Simulation summary

At the r2SCAN meta-GGA level, Ce5Si3 (P63/mcm) shows a Ce 5d contribution to N(E_F) in states per eV per Ce atom of 0.49, a Ce 4f contribution to N(E_F) in states per eV per Ce atom of 1.19 and a Si 3p contribution to N(E_F) in states per eV per Si atom of 0.12.
According to r²SCAN+rVV10, C10H14B2Cl4CuN2O4 (P-1) has a Cl 3p orbital occupancy per atom of 5.6 and an occupied Cl 3p band center relative to the valence band maximum of -1.78 eV.